{"formula": "In3GaAs4", "sg": "P-4m2", "case": "ε_biax = +0.75% in the (110) plane", "xc": "PBEsol", "lowest optical-branch frequency at the BZ center (negative for an imaginary mode) [1/cm]": 45.28}
{"formula": "KSrSCl", "sg": "R3m", "xc": "PBEsol", "lowest optical-branch frequency at the BZ center (negative for an imaginary mode) [1/cm]": 101.0, "orientationally averaged electronic relative permittivity εr,∞": 3.353, "direction-averaged lattice contribution to the thermal conductivity at 300 K [W/m·K]": 2.453, "300 K lattice thermal conductivity (LTC) transverse to the c axis [W/m·K]": 3.018, "lattice thermal conductivity in the c direction at 300 K [W/m·K]": 1.322, "orientation-averaged phonon thermal conductivity at 300 K for isotopically pure material [W/m·K]": 2.472}
{"formula": "Cd4SSe3", "sg": "Pm", "case": "ε_biax = +0.8% in the (001) plane", "xc": "PET-OMat-S (machine-learned potential)", "lowest optical-branch frequency at the BZ center (negative for an imaginary mode) [1/cm]": 36.24}
{"formula": "antiperovskite Ti3AlC", "xc": "r²SCAN", "lowest optical-branch frequency at the BZ center (negative for an imaginary mode) [1/cm]": 222.2}
{"formula": "FrLuO2", "sg": "P6_3/mmc", "xc": "r²SCAN+D3(BJ)", "lowest optical-branch frequency at the BZ center (negative for an imaginary mode) [1/cm]": 33.77, "orientationally averaged electronic relative permittivity εr,∞": 4.165, "long-wavelength index of refraction (isotropic average)": 2.041, "birefringence Δn (ne − no)": -0.076}
{"formula": "B5As2Sb3", "sg": "Imm2", "xc": "r²SCAN", "lowest optical-branch frequency at the BZ center (negative for an imaginary mode) [1/cm]": 107.1}
{"formula": "MgRuGa", "sg": "Cmcm", "xc": "HSEsol", "lowest optical-branch frequency at the BZ center (negative for an imaginary mode) [1/cm]": 100.6}
{"formula": "InGa3N4", "sg": "R3m", "xc": "r²SCAN", "lowest optical-branch frequency at the BZ center (negative for an imaginary mode) [1/cm]": 76.15}
{"formula": "ZrMg2Ga", "sg": "I4/mmm", "case": "at the lattice parameters of ZrIn2Ga", "xc": "PBEsol", "lowest optical-branch frequency at the BZ center (negative for an imaginary mode) [1/cm]": 109.5}
{"formula": "CsBaBr3", "sg": "Pnma", "xc": "optPBE-vdW", "lowest optical-branch frequency at the BZ center (negative for an imaginary mode) [1/cm]": 15.66}
{"formula": "Cd2Mg3ZnS6", "sg": "P1", "xc": "HSE06", "lowest optical-branch frequency at the BZ center (negative for an imaginary mode) [1/cm]": 57.81}
{"formula": "NbPtZn", "sg": "Cmcm", "xc": "PBEsol", "lowest optical-branch frequency at the BZ center (negative for an imaginary mode) [1/cm]": 79.42}
{"formula": "ScAgCuCd", "sg": "F-43m", "case": "at the lattice parameters of ScAgCuIn", "xc": "HSE06", "lowest optical-branch frequency at the BZ center (negative for an imaginary mode) [1/cm]": 92.90}
{"formula": "ScGa6AlN8", "sg": "P-42m", "xc": "GFN1-xTB (tight binding)", "lowest optical-branch frequency at the BZ center (negative for an imaginary mode) [1/cm]": 87.39}
{"formula": "CdZn4O5", "sg": "R3m", "case": "ε_biax = +3% in the (0001) plane", "xc": "r²SCAN", "lowest optical-branch frequency at the BZ center (negative for an imaginary mode) [1/cm]": 40.35}
{"formula": "InGa3AsSb3", "sg": "Cm", "case": "under an applied pressure of 3 GPa", "xc": "r²SCAN", "lowest optical-branch frequency at the BZ center (negative for an imaginary mode) [1/cm]": 43.28}